DFT results

* B2 CoFe (space group Pm-3m), (110) surface, 10.0 Å film: DFT-PBE net magnetic moment μ 2.26 μB per atom
* GeSi₂N₄ (space group Pm), oxygen substituting for nitrogen (O_N) (site 2 of 8), 1 in 16: revPBE (remark: doubtful: it includes the strain energy of another functional's geometry) ΔE_sub -0.03 eV